First-principles data

ωB97M-V//r2SCAN+rVV10 run on 1,2,4-triazole adsorbed on α-cristobalite SiO2(101) with 4.9 single silanols per nm², intact molecule, surface coverage 0.61 nm^-2 (remark: the same calculation in r2SCAN+rVV10 missed its lab check) finished: adsorbate binding energy E_b (more negative = stronger binding) = -1.12 eV